First-principles data

compound  symmetry  case  method  remark  result
clean (110) surface of molybdenum  -  reaction [C4H9S]* + Mo(NtBu)2(NMe2)2 → NMe2* + [C4H9S]Mo(NtBu)2(NMe2) (Mo(NtBu)2(NMe2)2 = bis(tert-butylimido)bis(dimethylamido)molybdenum) at a full inhibitor layer of butanethiol (bound by BuSH → C4H9S* + ½ H2; 5.9 per nm²), less one molecule per cell,, surface cell area 1.54 nm², p = 10 Pa  transition-state theory on optB88-vdW//r²SCAN+rVV10  not checked against measurements; an inhibitor lifts off the surface, over an unknown barrier; from a constrained structure, not a true saddle; its electronic state is in doubt; the final products' energy is unknown; with estimated vibrations  log10 of the net rate per site in s⁻¹ at 150 °C, ignoring competing reactions -65.7; log10 of the net rate per site in s⁻¹ at 250 °C, ignoring competing reactions -54.3; log10 of the net rate per site in s⁻¹ at 350 °C, ignoring competing reactions -46.6
SiHMe3 adsorbed on Si(110), with one H on each top Si atom  -  molecular adsorption, coverage 0.80 nm⁻²  HSE06-D3//r²SCAN+rVV10  not checked against measurements  adsorbate binding energy E_b (more negative = stronger binding) -0.36 eV
a-Si3N4 surface bearing 4.3 NH2 groups and 4.3 NH groups per nm²  -  reaction C6H4N3* + H2O → benzotriazole + OH* at a full inhibitor layer of benzotriazole (bound by benzotriazole + NH2* → C6H4N3* + NH3; 3.4 per nm²), 1.16 nm² supercell  ωB97M-V//r²SCAN+rVV10  r2SCAN+rVV10 missed its lab check on layers' densities and losses; its edge-sharing tetrahedra may be unusually reactive; one patch of a glass that a learned potential made; the slab has a lower form  reaction energy with the products still adsorbed, referenced to the separated reactants -0.78 eV; energy of the separated products relative to the separated reactants -0.24 eV; gaseous product desorption energy 0.54 eV
gas-phase reaction Si(NMe2)4 → SiH(NMe2)3 + MeN=CH2  -  -  transition-state theory on r²SCAN-D4//PBE0-D3(BJ)  not checked against measurements  log10 of the high-pressure-limit rate constant in s⁻¹ at 200 °C -22.0; log10 of the high-pressure-limit rate constant in s⁻¹ at 300 °C -15.8; log10 of the high-pressure-limit rate constant in s⁻¹ at 400 °C -11.5
O at the coherent Cu(111)/bilayer h-BN interface  -  A = 0.66 nm² per solute, coincidence lattice of 1:1 surface meshes, azimuthal rotation 0°, BN strained by 0.7% and 0.7%  r²SCAN+rVV10  the same calculation in r2SCAN missed its lab check; an idealized interface, with no sites tried inside the BN  Rice-Wang strengthening energy per solute atom (positive = strengthening, negative = embrittling), solute remaining on the Cu surface 0.09 eV; change in work of separation per unit area (solute on the Cu fracture surface) 0.02 J/m^2
the aqueous oxidation of the Si-Si bond of SiH2(OH)-Si(OH)3 (a cluster model of silicon) by peracetic acid  -  3 further explicit waters, etchant at 1 mol/L, multistep oxidation  PBE0-D3(BJ)/SMD//B3LYP-D4  this method missed its lab check; the change with temperature is unreliable  log10 of the Eyring rate constant per bond (s⁻¹) at 80 °C and 1 M etchant 0.6
the reaction SiBrCl3* → SiCl3* + Br* on Si-terminated C49-TiSi2(021) (axes a < c < b)  -  -  optB88-vdW//rev-vdW-DF2  not checked against measurements  surface reaction energy ΔE, each adsorbate in its own cell -1.27 eV
Pd adatom on free-standing O-doped 1H-WSe2 monolayer (one upper-face Se replaced by O)  -  -  HSE06+rVV10 on r²SCAN+rVV10 geometries  not checked against measurements  energy barrier for penetration through the sheet from above, measured from the landing site 3.47 eV; activation energy for passing through the sheet from below, starting from the landing site 3.65 eV
Rh  Fm-3m  substrate-free layer, 0.67 nm thick, parallel to the (110) plane, slab of 5 atomic layers, ordered H adlayer (9.8 atoms/nm²) on the top surface  r²SCAN  this method missed its lab check on elements' work functions; magnetic here, unlike the bulk, perhaps spuriously  mean work function φ (upper and lower surfaces) 4.58 eV
gaseous BH(AsH3)  -  name: (arsine)hydridoboron  PBE0-D3(BJ)//ωB97X-D3(BJ)  not checked against measurements  E(neutral) − E(anion) at the rearranged anion geometry 0.89 eV
reactant complex of the gas-phase protolysis Co(acac)2 + HCOOH → Co(HCOO)(acac) + Hacac  -  quartet; Hacac: acetylacetone (enol), acac: acetylacetonate  ωB97M-V//ωB97X-D3(BJ)  not checked against measurements  ΔH_298 with respect to the isolated reactants -51.9 kJ/mol
an isolated pair of neutral He and Pt atoms  -  lowest electronic state found, spin-unrestricted  scalar-relativistic r²SCAN  -  mean-square total spin ⟨S²⟩ at a distance of 0.1 Å 0.00; mean-square total spin ⟨S²⟩ at a distance of 0.125 Å 0.00; mean-square total spin ⟨S²⟩ at a distance of 0.15 Å 0.00; mean-square total spin ⟨S²⟩ at a distance of 0.2 Å 0.00; mean-square total spin ⟨S²⟩ at a distance of 0.25 Å 0.00; mean-square total spin ⟨S²⟩ at a distance of 0.3 Å 0.00